Simulation summary

cubic Cr₄GeSe₈ [No. 216]
functional: r²SCAN
DOS within ~0.4 eV of EF: 0.286 states/eV per atom
spin polarization ratio near the Fermi energy: 68.56 %
largest local spin magnetic moment μ_spin: 3.010 μ_B

NbRu2Al [Fm-3m], V substituting for Ru, 1 in 16
functional: r²SCAN+rVV10
DOS within ~0.4 eV of EF: 0.103 states/eV per atom
spin polarization ratio near the Fermi energy: -20.07 %
total spin magnetic moment of the cell: 2.988 μ_B
largest local spin magnetic moment μ_spin: 2.115 μ_B

tetragonal Pd₉MnCa₂ [No. 123], neutral Ca-on-Pd antisite defect (CaPd) (site 2 of 4), 24 atoms per supercell
functional: r²SCAN
DOS within ~0.4 eV of EF: 0.564 states/eV per atom
spin polarization ratio near the Fermi energy: -9.67 %
total spin magnetic moment of the cell: 9.781 μ_B
largest local spin magnetic moment μ_spin: 4.244 μ_B

tetragonal RhMo₂Ti₃ [No. 123]
functional: r²SCAN
DOS within ~0.4 eV of EF: 0.983 states/eV per atom

B2 AlRu [No. 221], substitutional Mn impurity at the Al site (MnAl), site fraction 1/16
functional: r²SCAN
DOS within ~0.4 eV of EF: 0.724 states/eV per atom
spin polarization ratio near the Fermi energy: 6.76 %
largest local spin magnetic moment μ_spin: 3.053 μ_B

trigonal Sn₆InCu₃Au₂ [No. 164]
functional: r²SCAN
DOS within ~0.4 eV of EF: 0.384 states/eV per atom

La2Cu3MnGe4 [C222], In substituting for Ge (site 1 of 3), 1 in 12
functional: PBEsol
DOS within ~0.4 eV of EF: 0.450 states/eV per atom
spin polarization ratio near the Fermi energy: -10.56 %
largest local spin magnetic moment μ_spin: 3.346 μ_B

tetragonal Ga₃PtRu₂ [No. 123], neutral Ga-on-Ru antisite defect (GaRu), 24 atoms per supercell
functional: PBEsol
DOS within ~0.4 eV of EF: 0.333 states/eV per atom

monoclinic Cu₂Pd₃ [No. 12]
functional: HSE06
remark: doubtful: the k-mesh, or the interpolation on it, may be too coarse
DOS within ~0.4 eV of EF: 0.597 states/eV per atom

trigonal Al₃NiY₃Ge₂ [No. 157]
functional: HSE06
DOS within ~0.4 eV of EF: 0.379 states/eV per atom

Hf3Ta4NbC8 [P2/m], neutral Ta vacancy (site 1 of 3), 32-atom cell
functional: r²SCAN
DOS within ~0.4 eV of EF: 0.213 states/eV per atom

trigonal Al₂Nb₅TiC₄ [No. 164], neutral Al-on-C antisite defect (AlC) (next to 6 Nb), 48 atoms per supercell
functional: HSE06
DOS within ~0.4 eV of EF: 0.247 states/eV per atom

tetragonal Rh₃RuHf₄ [No. 139]
functional: PBEsol
DOS within ~0.4 eV of EF: 0.778 states/eV per atom

tetragonal GaAu₂MgBa [No. 119], neutral Mg-on-Au antisite defect (MgAu), 25 atoms per supercell
functional: mBEEF
DOS within ~0.4 eV of EF: 0.525 states/eV per atom

tetragonal SnCuCa [No. 129], substitutional Ni impurity at the Cu site (NiCu), site fraction 1/8
functional: r²SCAN
DOS within ~0.4 eV of EF: 0.495 states/eV per atom

tetragonal PdV₂ [No. 129], neutral vanadium-on-Pd antisite defect, 24 atoms per supercell
functional: r²SCAN
remark: doubtful
DOS within ~0.4 eV of EF: 0.876 states/eV per atom
spin polarization ratio near the Fermi energy: -0.89 %
total spin magnetic moment of the cell: 2.354 μ_B
largest local spin magnetic moment μ_spin: 1.746 μ_B